Computed values

compound  symmetry  method  Eg^dir (r2SCAN starting bands) [eV]
LuBr3  R-3  r²SCAN  4.65
Pb2HfTiO6  P4mm, no. 99  r²SCAN  3.35